Relaxed structures from a DFT study of Co at the coincidence interface of Ir(111) with N-terminated wurtzite AlN(000-1)

They can include metastable forms and reference structures, such as a clean host or a free molecule. Learned potentials proposed many of the starting structures, and made any amorphous part.

A periodic cell (Al36CoIr69N36, net moment 2.8 μB), relaxed in r2SCAN with the first 30 atoms held:
142
Lattice="8.1561 4.7089 0 -8.1561 4.7089 0 0 0 23.4527" pbc="T T T"
N -0.908 1.564 20.079
N -3.626 3.134 20.088
N 1.811 3.134 20.088
N -3.626 6.273 20.079
N 1.811 6.273 20.079
N -0.908 7.843 20.088
N -6.345 4.703 20.174
N -0.908 4.703 20.174
N 4.53 4.703 20.174
Al -2.703 1.592 20.73
Al 2.735 1.592 20.73
Al 0.014 3.104 20.73
Al -2.753 4.704 20.73
Al 2.684 4.704 20.73
Al 8.121 4.704 20.73
Al 0.016 6.301 20.73
Al -2.704 7.813 20.73
Al 2.733 7.813 20.73
Ir -2.273 2.333 23.183
Ir 3.165 2.333 23.183
Ir 0.44 2.362 23.183
Ir -6.345 4.703 23.171
Ir -3.609 4.707 23.183
Ir -0.908 4.703 23.171
Ir 1.828 4.707 23.183
Ir 4.53 4.703 23.171
Ir 7.265 4.707 23.183
Ir 0.446 7.042 23.183
Ir -2.278 7.071 23.183
Ir 3.159 7.071 23.183
Ir -0.909 1.564 1.94
Ir 1.821 1.557 1.928
Ir -4.997 3.91 1.926
Ir -2.27 3.931 1.927
Ir 0.44 3.912 1.928
Ir 3.168 3.931 1.928
Ir 5.878 3.911 1.927
Ir -3.628 6.273 1.94
Ir -0.898 6.267 1.927
Ir 1.811 6.272 1.94
Ir 4.541 6.268 1.927
Ir 0.449 8.639 1.927
Ir -3.626 3.134 4.124
Ir 1.811 3.134 4.121
Ir -2.26 5.501 4.143
Ir 5.897 5.477 4.142
Ir -0.907 7.843 4.126
Ir 1.797 7.843 4.143
Ir 0.463 0.786 4.151
Ir -0.92 3.141 4.152
Ir 4.518 3.142 4.151
Ir -4.984 5.475 4.152
Ir 0.452 5.476 4.151
Ir 3.182 5.496 4.152
Ir 0.455 2.344 6.354
Ir -2.266 2.351 6.357
Ir 3.175 2.354 6.354
Ir -6.342 4.696 6.355
Ir -3.626 4.704 6.356
Ir -0.914 4.706 6.355
Ir 1.806 4.706 6.354
Ir 4.536 4.709 6.355
Ir 7.242 4.704 6.36
Ir -2.262 7.053 6.36
Ir 0.456 7.065 6.361
Ir 3.173 7.058 6.357
Ir 1.784 1.548 8.556
Ir -0.918 1.555 8.609
Ir -4.958 3.933 8.587
Ir -2.269 3.889 8.588
Ir 3.199 3.903 8.555
Ir 5.916 3.932 8.591
Ir 0.452 3.952 8.554
Ir -3.61 6.267 8.609
Ir -0.931 6.291 8.592
Ir 1.811 6.29 8.609
Ir 4.505 6.29 8.589
Ir 0.449 8.598 8.591
Co 1.81 3.135 10.543
Ir 0.342 0.584 10.728
Ir -0.71 3.131 10.736
Ir 4.755 3.136 10.727
Ir -2.389 5.275 10.726
Ir 3.069 5.317 10.738
Ir -5.083 5.663 10.738
Ir 0.339 5.683 10.728
Ir 5.766 5.702 10.726
Ir 2.057 7.843 10.725
N 0.012 0.031 12.725
N 5.4 3.128 12.724
N -2.704 4.737 12.73
N 0.024 6.245 12.724
N 5.457 6.245 12.73
N 2.683 7.841 12.729
N -0.027 3.13 12.761
N 2.728 4.731 12.762
N -5.42 6.253 12.762
Al -3.626 3.135 13.175
Al -0.907 7.844 13.166
Al -0.909 1.563 13.303
Al 1.812 3.135 13.283
Al -6.347 4.703 13.278
Al -0.907 4.707 13.278
Al 4.534 4.703 13.278
Al -3.622 6.273 13.303
Al 1.812 6.277 13.303
N -3.626 3.134 15.115
N -0.907 7.843 15.109
N -0.908 1.564 15.194
N 1.812 3.135 15.168
N -6.346 4.703 15.175
N -0.907 4.706 15.175
N 4.532 4.703 15.175
N -3.624 6.274 15.194
N 1.811 6.275 15.194
Al -5.431 3.141 15.737
Al -2.717 4.695 15.736
Al -0.01 6.279 15.736
Al 5.427 6.277 15.737
Al -2.71 7.849 15.736
Al 0 9.402 15.736
Al -0.006 3.141 15.751
Al 2.726 4.705 15.751
Al -5.441 6.266 15.751
N -5.436 3.143 17.635
N -0.003 3.143 17.643
N 5.439 3.143 17.635
N -2.713 4.697 17.635
N 2.726 4.701 17.643
N -5.445 6.268 17.643
N -0.01 6.272 17.635
N 5.428 6.271 17.635
N 0.005 9.406 17.635
Al -0.909 1.563 18.195
Al -3.626 3.134 18.209
Al 1.811 3.134 18.21
Al -6.345 4.702 18.234
Al -0.909 4.705 18.234
Al 4.532 4.704 18.234
Al -3.624 6.273 18.195
Al 1.811 6.275 18.195
Al -0.907 7.843 18.21

A periodic cell (Al36CoIr68N36, net moment 2.5 μB), relaxed in r2SCAN with the first 30 atoms held:
141
Lattice="8.1561 4.7089 0 -8.1561 4.7089 0 0 0 23.4527" pbc="T T T"
N -0.908 1.564 20.079
N -3.626 3.134 20.088
N 1.811 3.134 20.088
N -3.626 6.273 20.079
N 1.811 6.273 20.079
N -0.908 7.843 20.088
N -6.345 4.703 20.174
N -0.908 4.703 20.174
N 4.53 4.703 20.174
Al -2.703 1.592 20.73
Al 2.735 1.592 20.73
Al 0.014 3.104 20.73
Al -2.753 4.704 20.73
Al 2.684 4.704 20.73
Al 8.121 4.704 20.73
Al 0.016 6.301 20.73
Al -2.704 7.813 20.73
Al 2.733 7.813 20.73
Ir -2.273 2.333 23.183
Ir 3.165 2.333 23.183
Ir 0.44 2.362 23.183
Ir -6.345 4.703 23.171
Ir -3.609 4.707 23.183
Ir -0.908 4.703 23.171
Ir 1.828 4.707 23.183
Ir 4.53 4.703 23.171
Ir 7.265 4.707 23.183
Ir 0.446 7.042 23.183
Ir -2.278 7.071 23.183
Ir 3.159 7.071 23.183
Ir -0.912 1.564 1.947
Ir 1.822 1.56 1.931
Ir -4.996 3.916 1.938
Ir -2.27 3.933 1.931
Ir 0.441 3.913 1.93
Ir 3.169 3.933 1.934
Ir 5.878 3.911 1.929
Ir -3.626 6.275 1.945
Ir -0.895 6.267 1.937
Ir 1.811 6.275 1.944
Ir 4.539 6.27 1.932
Ir 0.449 8.642 1.931
Ir -3.624 3.134 4.133
Ir 1.812 3.137 4.13
Ir 5.9 5.481 4.146
Ir -0.909 7.849 4.13
Ir 0.467 0.793 4.158
Ir -0.92 3.147 4.158
Ir 4.516 3.147 4.16
Ir -4.982 5.482 4.162
Ir -2.256 5.502 4.161
Ir 0.457 5.476 4.158
Ir 3.183 5.5 4.16
Ir 1.797 7.85 4.16
Ir -2.265 2.349 6.367
Ir 0.458 2.355 6.369
Ir 3.173 2.363 6.372
Ir -6.343 4.707 6.374
Ir -3.629 4.705 6.366
Ir -0.905 4.708 6.376
Ir 1.82 4.705 6.375
Ir 4.523 4.704 6.39
Ir 7.245 4.708 6.364
Ir -2.269 7.063 6.371
Ir 0.449 7.06 6.364
Ir 3.172 7.056 6.37
Ir -0.908 1.57 8.618
Ir 1.784 1.583 8.581
Ir -4.958 3.944 8.587
Ir -2.266 3.883 8.596
Ir 0.501 3.938 8.596
Co 3.168 3.873 8.566
Ir 5.891 3.94 8.588
Ir -3.643 6.29 8.619
Ir -0.94 6.288 8.591
Ir 1.806 6.264 8.616
Ir 4.481 6.261 8.585
Ir 0.451 8.594 8.591
Ir 0.323 0.55 10.721
Ir -0.65 3.131 10.723
Ir 4.803 3.152 10.721
Ir 3.052 5.212 10.671
Ir -2.393 5.269 10.724
Ir -5.119 5.725 10.717
Ir 0.333 5.702 10.718
Ir 5.751 5.71 10.718
Ir 2.078 7.84 10.719
N 0.012 0.022 12.719
N -0.038 3.123 12.72
N 5.404 3.127 12.721
N -2.71 4.731 12.719
N 2.728 4.721 12.704
N -5.418 6.24 12.717
N 0.022 6.24 12.715
N 5.454 6.24 12.716
N 2.683 7.831 12.712
Al -3.627 3.129 13.165
Al 1.811 3.129 13.164
Al -0.905 7.837 13.167
Al -0.911 1.558 13.289
Al -6.344 4.697 13.263
Al -0.909 4.699 13.264
Al 4.522 4.699 13.26
Al -3.628 6.269 13.288
Al 1.818 6.26 13.278
N -3.627 3.13 15.104
N 1.81 3.129 15.105
N -0.907 7.839 15.105
N -0.909 1.56 15.179
N -6.345 4.699 15.16
N -0.908 4.7 15.16
N 4.527 4.7 15.159
N -3.627 6.27 15.179
N 1.812 6.268 15.173
Al 2.708 1.563 15.727
Al 0.005 3.136 15.726
Al -2.719 4.691 15.726
Al 2.718 4.69 15.726
Al -0.008 6.272 15.725
Al 5.425 6.272 15.726
Al -2.714 7.847 15.726
Al 2.723 7.844 15.725
Al 0.001 9.4 15.727
N -5.437 3.139 17.627
N 0 3.14 17.628
N 5.438 3.14 17.627
N -2.714 4.696 17.628
N 2.723 4.695 17.628
N -5.447 6.268 17.628
N -0.009 6.269 17.627
N 5.427 6.268 17.628
N 0.005 9.404 17.628
Al -0.908 1.562 18.189
Al -3.627 3.132 18.205
Al 1.811 3.132 18.205
Al -6.345 4.701 18.226
Al -0.908 4.702 18.226
Al 4.529 4.701 18.226
Al -3.626 6.271 18.189
Al 1.811 6.271 18.189
Al -0.908 7.841 18.205

A periodic cell (Al36CoIr68N36, net moment 2.5 μB), relaxed in r2SCAN with the first 30 atoms held:
141
Lattice="8.1561 4.7089 0 -8.1561 4.7089 0 0 0 23.4527" pbc="T T T"
N -0.908 1.564 20.079
N -3.626 3.134 20.088
N 1.811 3.134 20.088
N -3.626 6.273 20.079
N 1.811 6.273 20.079
N -0.908 7.843 20.088
N -6.345 4.703 20.174
N -0.908 4.703 20.174
N 4.53 4.703 20.174
Al -2.703 1.592 20.73
Al 2.735 1.592 20.73
Al 0.014 3.104 20.73
Al -2.753 4.704 20.73
Al 2.684 4.704 20.73
Al 8.121 4.704 20.73
Al 0.016 6.301 20.73
Al -2.704 7.813 20.73
Al 2.733 7.813 20.73
Ir -2.273 2.333 23.183
Ir 3.165 2.333 23.183
Ir 0.44 2.362 23.183
Ir -6.345 4.703 23.171
Ir -3.609 4.707 23.183
Ir -0.908 4.703 23.171
Ir 1.828 4.707 23.183
Ir 4.53 4.703 23.171
Ir 7.265 4.707 23.183
Ir 0.446 7.042 23.183
Ir -2.278 7.071 23.183
Ir 3.159 7.071 23.183
Ir -0.913 1.567 1.945
Ir 1.816 1.562 1.932
Ir -5.001 3.915 1.932
Ir -2.273 3.933 1.932
Ir 0.435 3.914 1.93
Ir 3.163 3.934 1.933
Ir 5.874 3.915 1.93
Ir -3.632 6.276 1.945
Ir -0.901 6.271 1.932
Ir 1.807 6.277 1.944
Ir 4.536 6.27 1.935
Ir 0.445 8.645 1.932
Ir -3.634 3.138 4.129
Ir 1.804 3.138 4.131
Ir -0.914 7.854 4.135
Ir 0.456 0.797 4.159
Ir -0.929 3.145 4.161
Ir 4.508 3.148 4.157
Ir -4.987 5.478 4.163
Ir -2.264 5.505 4.153
Ir 0.447 5.48 4.15
Ir 3.17 5.502 4.165
Ir 5.885 5.481 4.155
Ir 1.79 7.857 4.158
Ir -2.276 2.361 6.375
Ir 0.437 2.359 6.384
Ir 3.157 2.362 6.365
Ir -6.358 4.714 6.375
Ir -3.638 4.712 6.369
Ir -0.92 4.712 6.364
Ir 1.8 4.713 6.359
Ir 4.524 4.713 6.374
Ir 7.238 4.715 6.373
Ir -2.274 7.063 6.355
Ir 0.443 7.068 6.363
Ir 3.162 7.068 6.369
Ir 1.757 1.597 8.61
Ir -2.293 3.912 8.579
Ir 3.154 3.906 8.584
Ir 5.904 3.939 8.581
Ir -4.98 3.954 8.595
Ir 0.442 3.958 8.594
Ir -3.651 6.291 8.61
Ir -0.951 6.291 8.592
Ir 1.799 6.274 8.625
Ir 4.496 6.298 8.599
Ir 0.438 8.601 8.595
Ir -0.929 1.6 8.655
Ir 0.328 0.559 10.73
Ir 4.779 3.143 10.725
Ir -2.37 5.293 10.701
Ir 3.027 5.257 10.73
Ir 5.748 5.646 10.721
Ir -5.11 5.718 10.73
Ir 0.308 5.721 10.728
Ir 2.058 7.844 10.725
Co -0.37 3.094 10.8
N 0.012 3.103 12.713
N -8.126 4.718 12.725
N -2.668 4.709 12.683
N 2.751 4.726 12.729
N -5.39 6.23 12.73
N 0.037 6.235 12.726
N 5.486 6.232 12.697
N -2.736 7.823 12.72
N 2.7 7.827 12.721
Al -3.606 3.119 13.151
Al 1.839 3.121 13.185
Al -0.891 7.831 13.173
Al -0.88 1.557 13.283
Al -6.327 4.69 13.269
Al -0.872 4.674 13.252
Al 4.551 4.693 13.269
Al -3.595 6.248 13.284
Al 1.83 6.263 13.295
N -3.609 3.123 15.095
N 1.836 3.123 15.119
N -0.893 7.832 15.109
N -0.893 1.554 15.177
N -6.33 4.694 15.165
N -0.89 4.688 15.152
N 4.548 4.695 15.162
N -3.604 6.257 15.175
N 1.826 6.263 15.183
Al -5.416 3.131 15.726
Al 0.024 3.127 15.725
Al -2.699 4.68 15.725
Al 2.737 4.687 15.732
Al -5.427 6.264 15.729
Al 0.003 6.263 15.726
Al 5.444 6.268 15.726
Al -2.698 7.837 15.727
Al 0.014 9.395 15.728
N -5.427 3.136 17.627
N 0.01 3.136 17.628
N -2.704 4.69 17.627
N 2.734 4.693 17.632
N -5.436 6.264 17.63
N -0.002 6.264 17.627
N 5.437 6.266 17.628
N -2.71 7.845 17.628
N 0.013 9.401 17.629
Al -0.899 1.559 18.19
Al -3.618 3.129 18.206
Al 1.82 3.128 18.205
Al -6.337 4.698 18.227
Al -0.899 4.697 18.227
Al 4.539 4.699 18.227
Al -3.617 6.267 18.19
Al 1.819 6.269 18.189
Al -0.9 7.837 18.205

A periodic cell (Al36CoIr68N36, net moment 2.7 μB), relaxed in r2SCAN with the first 30 atoms held:
141
Lattice="8.1561 4.7089 0 -8.1561 4.7089 0 0 0 23.4527" pbc="T T T"
N -0.908 1.564 20.079
N -3.626 3.134 20.088
N 1.811 3.134 20.088
N -3.626 6.273 20.079
N 1.811 6.273 20.079
N -0.908 7.843 20.088
N -6.345 4.703 20.174
N -0.908 4.703 20.174
N 4.53 4.703 20.174
Al -2.703 1.592 20.73
Al 2.735 1.592 20.73
Al 0.014 3.104 20.73
Al -2.753 4.704 20.73
Al 2.684 4.704 20.73
Al 8.121 4.704 20.73
Al 0.016 6.301 20.73
Al -2.704 7.813 20.73
Al 2.733 7.813 20.73
Ir -2.273 2.333 23.183
Ir 3.165 2.333 23.183
Ir 0.44 2.362 23.183
Ir -6.345 4.703 23.171
Ir -3.609 4.707 23.183
Ir -0.908 4.703 23.171
Ir 1.828 4.707 23.183
Ir 4.53 4.703 23.171
Ir 7.265 4.707 23.183
Ir 0.446 7.042 23.183
Ir -2.278 7.071 23.183
Ir 3.159 7.071 23.183
Ir -0.909 1.564 1.943
Ir 1.822 1.557 1.931
Ir -4.998 3.911 1.931
Ir -2.269 3.932 1.931
Ir 0.443 3.91 1.936
Ir 3.169 3.931 1.931
Ir 5.877 3.911 1.93
Ir -3.627 6.273 1.946
Ir -0.897 6.266 1.932
Ir 1.81 6.273 1.944
Ir 4.54 6.269 1.937
Ir 0.447 8.638 1.937
Ir -3.625 3.135 4.133
Ir 1.813 3.132 4.133
Ir -0.909 7.842 4.133
Ir 0.465 0.792 4.158
Ir -0.924 3.141 4.159
Ir 4.515 3.139 4.158
Ir -4.981 5.474 4.157
Ir -2.256 5.5 4.158
Ir 0.454 5.475 4.158
Ir 3.181 5.497 4.158
Ir 5.893 5.471 4.158
Ir 1.799 7.849 4.159
Ir -2.268 2.349 6.366
Ir 3.178 2.344 6.38
Ir 0.454 2.352 6.366
Ir -6.338 4.707 6.378
Ir -3.624 4.713 6.38
Ir -0.912 4.708 6.378
Ir 1.81 4.701 6.363
Ir 4.53 4.697 6.378
Ir 7.251 4.702 6.365
Ir -2.273 7.056 6.381
Ir 0.451 7.062 6.364
Ir 3.177 7.058 6.363
Ir -0.906 1.566 8.618
Ir 1.801 1.576 8.589
Ir -2.269 3.903 8.589
Ir 0.484 3.939 8.588
Ir 3.184 3.872 8.585
Ir 5.906 3.925 8.589
Ir -4.949 3.954 8.585
Co -3.625 6.275 8.615
Ir -0.952 6.287 8.586
Ir 1.813 6.274 8.619
Ir 4.5 6.291 8.588
Ir 0.454 8.592 8.588
Ir 0.314 0.544 10.724
Ir -0.634 3.134 10.723
Ir 4.799 3.11 10.7
Ir -2.424 5.27 10.701
Ir 3.052 5.257 10.717
Ir -5.096 5.734 10.701
Ir 0.312 5.707 10.717
Ir 5.755 5.725 10.724
Ir 2.072 7.857 10.716
N 0.012 0.026 12.723
N -0.034 3.13 12.723
N 5.408 3.123 12.708
N -2.716 4.735 12.708
N 2.733 4.735 12.714
N 0.018 6.245 12.713
N 5.457 6.247 12.723
N -5.414 6.255 12.708
N 2.684 7.841 12.713
Al -3.628 3.135 13.166
Al 1.813 3.136 13.166
Al -0.906 7.841 13.166
Al -0.907 1.565 13.291
Al -6.341 4.711 13.257
Al -0.914 4.704 13.257
Al 4.534 4.698 13.257
Al -3.626 6.274 13.286
Al 1.812 6.274 13.283
N -3.627 3.134 15.105
N 1.811 3.135 15.105
N -0.907 7.843 15.105
N -0.907 1.565 15.181
N -6.343 4.706 15.157
N -0.91 4.704 15.157
N 4.531 4.701 15.157
N -3.626 6.274 15.177
N 1.811 6.274 15.175
Al 2.709 1.569 15.727
Al -5.432 3.141 15.725
Al 0.005 3.142 15.725
Al -2.719 4.695 15.726
Al 2.721 4.695 15.725
Al -0.01 6.275 15.725
Al 5.427 6.275 15.725
Al -2.712 7.849 15.726
Al 0.002 9.404 15.725
N -5.437 3.143 17.627
N 0.001 3.143 17.627
N 5.438 3.142 17.628
N -2.714 4.698 17.628
N 2.724 4.698 17.627
N -5.447 6.271 17.628
N -0.009 6.27 17.627
N 5.427 6.27 17.627
N 0.006 9.406 17.627
Al -0.907 1.564 18.188
Al -3.626 3.134 18.205
Al 1.811 3.135 18.205
Al -6.345 4.704 18.226
Al -0.908 4.704 18.226
Al 4.53 4.703 18.226
Al -3.626 6.273 18.189
Al 1.811 6.273 18.189
Al -0.907 7.843 18.205

A periodic cell (Al36CoIr69N36, net moment 2.1 μB), relaxed in r2SCAN with the first 30 atoms held:
142
Lattice="8.1561 4.7089 0 -8.1561 4.7089 0 0 0 23.4527" pbc="T T T"
N -0.908 1.564 20.079
N -3.626 3.134 20.088
N 1.811 3.134 20.088
N -3.626 6.273 20.079
N 1.811 6.273 20.079
N -0.908 7.843 20.088
N -6.345 4.703 20.174
N -0.908 4.703 20.174
N 4.53 4.703 20.174
Al -2.703 1.592 20.73
Al 2.735 1.592 20.73
Al 0.014 3.104 20.73
Al -2.753 4.704 20.73
Al 2.684 4.704 20.73
Al 8.121 4.704 20.73
Al 0.016 6.301 20.73
Al -2.704 7.813 20.73
Al 2.733 7.813 20.73
Ir -2.273 2.333 23.183
Ir 3.165 2.333 23.183
Ir 0.44 2.362 23.183
Ir -6.345 4.703 23.171
Ir -3.609 4.707 23.183
Ir -0.908 4.703 23.171
Ir 1.828 4.707 23.183
Ir 4.53 4.703 23.171
Ir 7.265 4.707 23.183
Ir 0.446 7.042 23.183
Ir -2.278 7.071 23.183
Ir 3.159 7.071 23.183
Ir -0.905 1.566 1.94
Ir 1.825 1.56 1.929
Ir -4.993 3.913 1.927
Ir -2.264 3.933 1.926
Ir 0.444 3.914 1.932
Ir 3.174 3.934 1.929
Ir 5.883 3.913 1.928
Ir -3.621 6.275 1.94
Ir -0.891 6.27 1.927
Ir 1.815 6.276 1.938
Ir 4.546 6.267 1.928
Ir 0.453 8.643 1.926
Ir 0.465 0.797 4.143
Ir -3.612 3.134 4.123
Ir 1.82 3.138 4.124
Ir 4.522 3.135 4.143
Ir -4.978 5.482 4.146
Ir 0.471 5.487 4.144
Ir -0.899 7.848 4.122
Ir 1.811 7.855 4.146
Ir -0.906 3.147 4.151
Ir -2.246 5.498 4.152
Ir 3.192 5.495 4.153
Ir 5.899 5.48 4.155
Ir -3.624 4.714 6.34
Ir -2.25 7.07 6.349
Ir 0.464 7.063 6.34
Ir 3.183 7.059 6.348
Ir 0.471 2.347 6.369
Ir -2.251 2.361 6.353
Ir 3.186 2.367 6.363
Ir -6.336 4.71 6.359
Ir -0.897 4.714 6.367
Ir 1.815 4.71 6.365
Ir 4.55 4.71 6.37
Ir 7.267 4.716 6.37
Ir -2.208 3.909 8.54
Ir -0.844 1.559 8.628
Ir 1.82 1.598 8.579
Ir 0.492 3.933 8.601
Ir 3.185 3.902 8.597
Ir 5.953 3.946 8.597
Ir -4.983 3.984 8.555
Ir -3.609 6.322 8.587
Ir -0.908 6.308 8.572
Ir 1.798 6.265 8.601
Ir 4.499 6.259 8.557
Ir 0.475 8.621 8.587
Ir -3.604 3.153 10.604
Ir 4.803 3.128 10.729
Ir -0.739 3.167 10.722
Ir 3.07 5.319 10.73
Ir -2.319 5.378 10.725
Ir -5.072 5.645 10.705
Ir 5.808 5.618 10.74
Ir 0.324 5.737 10.728
Ir 1.973 7.848 10.732
Co 0.183 0.37 10.819
N -0.061 3.105 12.699
N 5.376 3.114 12.747
N 2.715 4.731 12.72
N 8.131 4.704 12.717
N -5.449 6.223 12.687
N 0.002 6.226 12.745
N -2.72 4.731 12.766
N 5.441 6.22 12.779
N 2.649 7.827 12.776
Al 1.793 3.123 13.145
Al -0.931 7.821 13.19
Al -0.917 1.54 13.296
Al -3.649 3.118 13.276
Al -6.385 4.695 13.27
Al -0.915 4.684 13.285
Al 4.505 4.681 13.289
Al -3.662 6.264 13.298
Al 1.788 6.253 13.311
N 1.796 3.123 15.096
N -0.926 7.826 15.127
N -0.918 1.553 15.191
N -3.642 3.124 15.163
N -6.365 4.699 15.168
N -0.92 4.688 15.177
N 4.512 4.691 15.182
N -3.649 6.262 15.19
N 1.795 6.26 15.2
Al 2.689 1.56 15.735
Al -0.004 3.126 15.736
Al -2.728 4.694 15.748
Al 2.702 4.681 15.738
Al -0.025 6.263 15.742
Al 5.42 6.256 15.748
Al -2.731 7.836 15.739
Al 2.696 7.842 15.747
Al -0.017 9.391 15.737
N -0.006 3.136 17.634
N 5.428 3.135 17.637
N -2.72 4.695 17.64
N 2.714 4.69 17.636
N -5.457 6.266 17.633
N -0.019 6.263 17.638
N 5.421 6.262 17.641
N 2.707 7.847 17.64
N -0.004 9.4 17.635
Al -0.913 1.558 18.195
Al -3.634 3.129 18.209
Al 1.803 3.128 18.211
Al -6.355 4.7 18.234
Al -0.913 4.697 18.234
Al 4.521 4.696 18.233
Al -3.636 6.269 18.195
Al 1.803 6.267 18.195
Al -0.916 7.837 18.209

A slab (Al36CoIr69N36, net moment 8.8 μB), relaxed in r2SCAN with the first 30 atoms held:
142
Lattice="8.1561 4.7089 0 -8.1561 4.7089 0 0 0 34.36" pbc="T T F"
N -0.908 1.564 13.789
N -3.626 3.134 13.798
N 1.811 3.134 13.798
N -3.626 6.273 13.789
N 1.811 6.273 13.789
N -0.908 7.843 13.798
N -6.345 4.703 13.885
N -0.908 4.703 13.885
N 4.53 4.703 13.885
Al -2.703 1.592 14.441
Al 2.735 1.592 14.441
Al 0.014 3.104 14.441
Al -2.753 4.704 14.441
Al 2.684 4.704 14.441
Al 8.121 4.704 14.441
Al 0.016 6.301 14.441
Al -2.704 7.813 14.441
Al 2.733 7.813 14.441
Ir -2.273 2.333 16.893
Ir 3.165 2.333 16.893
Ir 0.44 2.362 16.893
Ir -6.345 4.703 16.882
Ir -3.609 4.707 16.893
Ir -0.908 4.703 16.882
Ir 1.828 4.707 16.893
Ir 4.53 4.703 16.882
Ir 7.265 4.707 16.893
Ir 0.446 7.042 16.893
Ir -2.278 7.071 16.893
Ir 3.159 7.071 16.893
N -2.717 1.568 6.5
N -5.436 6.277 6.5
N 0.002 6.277 6.5
N 0.001 3.136 6.635
N -2.719 4.707 6.635
N 2.719 4.707 6.635
N -2.718 7.845 6.635
N 2.72 7.845 6.635
N 0 9.415 6.635
Al -0.978 1.567 6.965
Al -3.588 3.073 6.965
Al 1.849 3.074 6.965
Al -6.307 4.769 6.956
Al -0.869 4.769 6.956
Al 4.568 4.769 6.956
Al -3.697 6.276 6.965
Al 1.74 6.276 6.965
Al -0.869 7.783 6.965
N -0.891 1.565 8.91
N -3.633 3.148 8.908
N 1.804 3.148 8.908
N -6.352 4.691 8.896
N -0.915 4.691 8.896
N 4.523 4.691 8.896
N -3.61 6.274 8.91
N 1.827 6.274 8.91
N -0.915 7.857 8.908
Al -5.441 6.271 9.41
Al -0.003 6.271 9.41
Al 5.434 6.271 9.41
Al -0.003 3.139 9.451
Al 5.435 3.139 9.451
Al -2.715 4.704 9.451
Al 2.722 4.704 9.451
Al 2.716 7.848 9.451
Al 0.004 9.413 9.451
N -5.443 6.267 11.34
N -0.006 6.267 11.341
N 5.431 6.267 11.34
N -5.442 3.143 11.362
N -0.005 3.143 11.362
N 5.433 3.143 11.362
N -2.711 4.703 11.362
N 2.727 4.703 11.362
N 0.008 9.412 11.362
Al -0.91 1.565 11.893
Al -3.625 3.132 11.898
Al 1.813 3.132 11.898
Al -6.343 4.706 11.927
Al -0.906 4.706 11.927
Al 4.531 4.706 11.927
Al -3.628 6.274 11.893
Al 1.809 6.274 11.893
Al -0.906 7.841 11.898
Ir -0.908 1.564 19.11
Ir 1.82 1.557 19.096
Ir -4.998 3.911 19.09
Ir -2.271 3.931 19.091
Ir 0.439 3.913 19.095
Ir 3.169 3.93 19.096
Ir 5.878 3.912 19.09
Ir -3.63 6.273 19.11
Ir -0.9 6.267 19.091
Ir 1.809 6.271 19.11
Ir 4.539 6.267 19.091
Ir 0.449 8.638 19.091
Ir 0.456 0.783 21.318
Ir -3.627 3.134 21.296
Ir -0.917 3.138 21.319
Ir 1.811 3.134 21.289
Ir 4.524 3.138 21.319
Ir -4.985 5.479 21.318
Ir -2.263 5.494 21.305
Ir 0.451 5.482 21.318
Ir 3.177 5.494 21.319
Ir 5.891 5.482 21.305
Ir -0.908 7.843 21.296
Ir 1.804 7.845 21.305
Ir 0.453 2.349 23.542
Ir -2.269 2.351 23.538
Ir 3.172 2.351 23.543
Ir -6.345 4.699 23.515
Ir -3.627 4.701 23.539
Ir -0.912 4.707 23.515
Ir 1.81 4.705 23.543
Ir 4.534 4.706 23.514
Ir 7.246 4.702 23.538
Ir -2.262 7.059 23.538
Ir 0.45 7.062 23.539
Ir 3.174 7.061 23.538
Ir 1.813 1.566 25.721
Ir 0.453 3.92 25.721
Ir 3.171 3.92 25.719
Ir -0.925 1.555 25.754
Ir -4.957 3.907 25.775
Ir -2.291 3.902 25.772
Ir 5.914 3.904 25.773
Ir -3.603 6.263 25.754
Ir -0.904 6.304 25.775
Ir 1.814 6.3 25.755
Ir 4.529 6.303 25.773
Ir 0.425 8.617 25.772
Ir -2.232 5.458 27.849
Ir 5.857 5.471 27.85
Ir 1.804 7.891 27.849
Ir 0.481 0.82 27.875
Ir -0.855 3.142 27.875
Co 1.813 3.134 27.882
Ir 4.481 3.142 27.873
Ir 0.482 5.449 27.877
Ir 3.15 5.44 27.874
Ir -5.006 5.535 27.876
